## LiScNiSn (space group F-43m)
r2SCAN results
shear modulus G: 71 GPa
Young modulus: 172 GPa

## AlGeAsO6 (space group P42nm)
r2SCAN+rVV10 results
shear modulus G: 159 GPa
Young modulus: 394 GPa